Simulation summary

## Fr3CsBrCl3 (Amm2)
DFT-PBEsol results
transverse wave speed c_T in a polycrystalline solid: 1.140 km/s
elastic Debye temperature θ_D: 107.3 K

## Sr3CaO (Pm-3m)
DFT-PBEsol results
bulk modulus K: 28 GPa

## Ta₂Mn₃Al (Cmmm, #65)
PET-OMat-S (machine-learned potential) results
bulk modulus K: 186 GPa

## MoCo₃Si₄ (R3, #146), (0001)-plane biaxial strain: -0.5%
DFT-r2SCAN results
unit-cell parameter a: 6.344 angstrom
lattice parameter c: 8.048 angstrom
volumetric mass density: 6.839 g/cc
average nearest-neighbour interatomic distance: 2.305 angstrom
shortest center-to-vertex distance in the Co coordination polyhedron: 2.288 angstrom
largest Co–ligand distance in the first coordination shell: 2.872 angstrom

## Ir₂CoRuSi₂ (P3m1, #156)
HISS results
computed band gap E_g: 0.0 eV

## HfCl4 (P2/c)
SCAN results
electron band mass: 2.58 m_0

## Ni₂AuTe₆ (P3̄1m, #162)
DFT-PBEsol results
average volume per atom: 23 Å³/atom

## AgNCO (R3m, #160), lattice parameters set to NaNCO values
G0W0+BSE results
E_B of the lowest-lying direct exciton: 0.675 eV
n_BSE(589 nm): 1.838

## Zr₂IrCo₃Si₄ (P4̄m2, #115)
DFT-r2SCAN results
volumetric mass density: 7.953 g/cc
average nearest-neighbour interatomic distance: 2.375 angstrom
unit-cell parameter a: 3.867 angstrom
lattice parameter c: 9.269 angstrom
mean distance between the Co site and its first-shell neighbors: 2.262 angstrom

## HfTiNi₂Si₂ (R3m, #160), (0001)-plane biaxial strain: -1.5%
DFT-HSE06 results
computed smallest direct gap: 1.514 eV
hole effective mass (harmonic mean over directions): 0.681 m_0
elastic strain energy: 8.223 meV/atom
half-trace of the in-plane stress tensor (compression negative): -5.508 GPa

## MgCdZn₄O₆ (P3, #143)
vdW-DF-C09 results
remark: doubtful: it includes the strain energy of another functional's geometry
heat of formation: -1.8 eV per atom

## Sc₂Se₃ (Fddd, #70)
SG4 results
average volume per atom: 23 Å³/atom

## Ge7Si (P-4m2), +2% uniaxial strain along [100], other dimensions held
PET-OMAD-S (machine-learned potential) results
elastic strain energy: 3.449 meV/atom
uniaxial stress (tension positive): 2.408 GPa

## VNi2Si3 (R3m)
DFT-PBEsol results
computed band gap E_g: 0.0 eV

## LaBi (P4/mmm, #123), 4.5 GPa
DFT-r2SCAN results
average volume per atom: 30 Å³/atom

## L10 PtCo
SCAN results
remark: not the ground state
computed band gap E_g: 0.0 eV
experiment: PtCo (phase not stated): band gap 0 eV (metallic, no gap)